Simulation summary

Task: estimate the DFT-r2SCAN result for trigonal CaSn2 intermetallic (space group P-3m1, No. 164) (under uniaxial strain of +4.5% in the [11-20] direction) (remark: without LO-TO splitting).
Answer: highest zone-center phonon frequency 166 cm⁻¹

Task: estimate the DFT-r2SCAN result for Pt8Ni2ZnHg (space group I4/mmm) (remark: without LO-TO splitting).
Answer: highest zone-center phonon frequency 242 cm⁻¹